YTaAl (P4/nmm), (100) face, 6.1 Å film by r²SCAN+SOC => near-Fermi-level density of states (DOS, window half-width ≈ 0.2 eV) 1.307 states/eV per atom
ZrNb<sub>2</sub>Mo<sub>2</sub>, film with its surfaces parallel to the (001) planes, about 9 Å thick (on the ordered crystal's own axes), with Ta for the outermost Mo by r2SCAN => near-Fermi-level density of states (DOS, window half-width ≈ 0.2 eV) 1.147 states/eV per atom
Ti<sub>5</sub>Co<sub>4</sub>Cu (P4/mmm) by PBEsol => near-Fermi-level density of states (DOS, window half-width ≈ 0.2 eV) 1.147 states/eV per atom, degree of spin polarisation around E<sub>F</sub> 13.49 %, largest on-site spin moment 0.725 Bohr magnetons
HfZr2MoC4 (C2/m) by v2-sregTM => near-Fermi-level density of states (DOS, window half-width ≈ 0.2 eV) 0.336 states/eV per atom
TiTaW (P3m1) by OFR2 => near-Fermi-level density of states (DOS, window half-width ≈ 0.2 eV) 1.090 states/eV per atom, mean carrier speed at the Fermi energy 3.297 10⁵ m/s
La5Ag4 (C2/m), (010) surface, 6.0 Å film by HSE03 => near-Fermi-level density of states (DOS, window half-width ≈ 0.2 eV) 0.988 states/eV per atom
Ba<sub>2</sub>CaNbO<sub>6</sub> (C2/m), (010) face, 5.9 Å film by EV93 => near-Fermi-level density of states (DOS, window half-width ≈ 0.2 eV) 0.936 states/eV per atom
TaSn (P2<sub>1</sub>3), (001) face, 13.5 Å film by r²SCAN+SOC => near-Fermi-level density of states (DOS, window half-width ≈ 0.2 eV) 0.443 states/eV per atom
La<sub>2</sub>In (Pnma), (010) face, 11.1 Å film by r²SCAN+SOC => near-Fermi-level density of states (DOS, window half-width ≈ 0.2 eV) 1.399 states/eV per atom
uranous-uranic oxide (U<sub>3</sub>O<sub>8</sub>) (Cmmm), (100) face, 10.4 Å film by PBEsol+U (remark: doubtful) => near-Fermi-level density of states (DOS, window half-width ≈ 0.2 eV) 0.111 states/eV per atom, degree of spin polarisation around E<sub>F</sub> 99.93 %
Zr2Ge, (100) film, about 10 Å thick by HSE06 => near-Fermi-level density of states (DOS, window half-width ≈ 0.2 eV) 0.783 states/eV per atom
Y<sub>2</sub>Cu<sub>2</sub>Ga (Immm) by LDA => near-Fermi-level density of states (DOS, window half-width ≈ 0.2 eV) 0.810 states/eV per atom
Mg<sub>4</sub>Cu<sub>5</sub>Zn (P4/mmm), (110) face, 6.5 Å film by r2SCAN (remark: doubtful) => near-Fermi-level density of states (DOS, window half-width ≈ 0.2 eV) 0.302 states/eV per atom
SrRhPdP2 (I-4m2), (100) surface, 4.1 Å film by PBEsol => near-Fermi-level density of states (DOS, window half-width ≈ 0.2 eV) 0.636 states/eV per atom
Zr<sub>4</sub>SiC<sub>2</sub>P (P-6m2), (11-20) face, 5.0 Å film by HSE06 => near-Fermi-level density of states (DOS, window half-width ≈ 0.2 eV) 0.257 states/eV per atom
Zr<sub>2</sub>TiC<sub>2</sub> (C2/m) by LDA => near-Fermi-level density of states (DOS, window half-width ≈ 0.2 eV) 0.445 states/eV per atom